Simulation summary

Formula; Space group; Theory; Remark; Result
Ge2O3(SO4); Pmn21; HSE06; -; calculated band gap 5.44 eV
Y4BS3; Cmmm; r2SCAN; -; "plasma frequency 3.64 eV; rms Fermi velocity 6.66 ×10⁵ m/s; resistivity times mean free path 25.2 ×10⁻¹⁶ Ω m²; lowest plasma frequency 3.55 eV; highest plasma frequency 3.75 eV; resistivity times mean free path along best axis 23.7 ×10⁻¹⁶ Ω m²"
cadmium sulfite; R-3; r2SCAN; -; "hole mass (in the ab plane) 15 m_e; hole mass (along c) 4.1 m_e"
Co2SrAsP; I4mm; r2SCAN; -; "mean Bader basin volume (Sr) 18.3 Å³; mean Bader basin volume (Co) 12.4 Å³; mean Bader basin volume (As) 22.9 Å³; mean Bader basin volume (P) 20.4 Å³"
Zr6Rh5Zn; Immm; r2SCAN; -; "absorption of a small sphere in water (400 to 700 nm) 18 μm²/μm³; absorption of a small sphere in water (700 to 1350 nm) 4.9 μm²/μm³"
CrBePbF6; P1; r2SCAN+U; -; "energy above hull 64 meV/atom; density 5.09 g/cm³; formation energy with spin-orbit coupling -2.861 eV/atom"
Zn4PdMg5; P4/mmm; r2SCAN; -; "unscreened plasma energy of free electrons 7.37 eV; least unscreened plasma energy over polarisations 6.62 eV; lowest plasmon 12.22 eV; plasmonic quality −ε1/ε2 at 633 nm 2.0; sunlight absorbed by an opaque piece 15 %; daylight through a 10 nm film 23 %"
Pd8MgY3; R3m; r2SCAN; -; "plasma frequency 3.23 eV; rms Fermi velocity 4.67 ×10⁵ m/s; resistivity times mean free path 23.2 ×10⁻¹⁶ Ω m²; lowest plasma frequency 3.20 eV; highest plasma frequency 3.24 eV; resistivity times mean free path along best axis 23.0 ×10⁻¹⁶ Ω m²"
Zr3Mn2Cu; P4/mmm; r2SCAN + SOC; -; spin magnetisation 0.50 T
CoMnO4; C2/m; HSE06; -; calculated band gap 2.42 eV
Co3Cu6Y3Ba6O22; P2/m; r2SCAN+U; -; energy of formation -2.16 eV per atom
Ag2KCs3F9; P-3m1; r2SCAN; -; electron mass (in the ab plane) 3.9 m_e
AgPt3Y2Ge4; P-4m2; r2SCAN; -; "permittivity at 633 nm (ε1) -3.6; permittivity at 633 nm (ε2) 12"
ZrAlSr2O6; Fm-3m; r2SCAN; -; "nearest neighbours (Al–O) 1.89 Å; nearest neighbours (Zr–O) 2.07 Å; nearest neighbours (Sr–O) 2.81 Å"
C14H14Cl2FeN3O3; P-1; r2SCAN+rVV10 shifted to the HSE06 gap; -; "refractive index at long wavelengths 1.76; electronic permittivity 3.11; refractive index at 589 nm 1.81; birefringence at long wavelengths 0.277; birefringence at 589 nm 0.299; Abbe number 23"
In5Mg2Sc; I4/mmm; r2SCAN; -; volume 23.3 Å³ per atom
NaSn2F5; P42/nbc; r2SCAN shifted to the HSE06 gap; -; "onset of direct absorption at 1 per μm 4.80 eV; calculated onset above band gap 0.33 eV; onset of direct absorption at 10 per μm 5.06 eV; direct absorption at 589 nm 0.00 per μm; efficiency of an ideal solar cell 0.5 μm thick by direct absorption 0.0 %"
Rh6LaGe3Sb; P-6m2; r2SCAN; -; states at Fermi level with spin-orbit coupling 0.40 per eV per atom
Pt6PdSb; P4/mmm; r2SCAN; -; "width of hyperbolic range 0.00 eV; mean interband ε2 from 800 to 2500 nm 59"
Cr2AgS4; Fd-3m; HSE06; -; calculated band gap 0.00 eV
CrCoCuF6; P-31c; r2SCAN+U; -; "mean Bader charge (Cu) 0.95 e; mean Bader charge (Co) 1.54 e; mean Bader charge (Cr) 2.00 e; mean Bader charge (F) -0.75 e"
Ga2Zn2LaCa; P-3m1; r2SCAN; -; bulk modulus 56 GPa
AlAg2Ba2; C2/c; r2SCAN; -; "width of hyperbolic range 0.00 eV; mean interband ε2 from 800 to 2500 nm 37"
ScNi3Al2; P6/mmm; r2SCAN; -; "mean Bader basin volume (Sc) 11.7 Å³; mean Bader basin volume (Ni) 19.0 Å³; mean Bader basin volume (Al) 7.1 Å³"
Nb2Ta2C3; C2/m; r2SCAN; -; "elastic constant (C44) 145 GPa; elastic constant (C55) 141 GPa; elastic constant (C66) 193 GPa; elastic constant (C15) 7.4 GPa; elastic constant (C25) 1.9 GPa; elastic constant (C35) 32.1 GPa"
Sn3Th5; P63/mcm; r2SCAN; -; bulk modulus 76 GPa
InAuPdTi; F-43m; r2SCAN; -; "mean Bader charge (Ti) 1.49 e; mean Bader charge (Pd) -0.88 e; mean Bader charge (Au) -1.15 e; mean Bader charge (In) 0.54 e"
CaCu2Sn; P63/mmc; r2SCAN; -; resistivity times mean free path along worst axis 32.3 ×10⁻¹⁶ Ω m²
Ir6Ca4O19; I23; r2SCAN; metallic, and in good metals electrons carry most of the heat; "bulk over shear modulus 2.67; longitudinal sound speed 4.41 km/s; transverse sound speed 2.20 km/s; mean sound speed 2.47 km/s; Debye temperature 314 K; minimum lattice thermal conductivity 0.89 W/(m K)"
C12H14CoF2N2O8; C2/m; r2SCAN+rVV10; -; "energy above hull 201 meV/atom; cohesive energy 4.85 eV/atom; density 1.92 g/cm³"
Zr6NbIn; Pm-3; r2SCAN; -; energy of formation -0.06 eV per atom
Mn4ZrGe6; Fmm2; HSE06; -; calculated band gap 0.00 eV